DFT results

Crystal; Theory; r(Sn-H), leaving ligand, reactant geometry [Å]; Total Wiberg-Mayer bond order to the leaving ligand; Compliance-based force constant of the bond that breaks [N/m]; Q_Bader(L), L = leaving ligand, reactant geometry [e]; Bond snapping energy (electronic, unrelaxed fragments) [kJ/mol]
the gas-phase reaction SnH3Cl → SnH2Cl + H; PBE0-D3(BJ); 1.702; 0.93; 226; -0.32; 315
gas-phase reaction SnH3Me → SnH2Me + H; PBE0-D3(BJ); 1.711; 0.95; 217; -0.36; 323